First-principles data

Mg2GeSiN4 (#82), under 10 GPa pressure / PBE0@PBE / calculated smallest direct gap: 5.513 eV
Ba2LaSbO6 (#12) / DFT-HSE06 / calculated smallest direct gap: 5.757 eV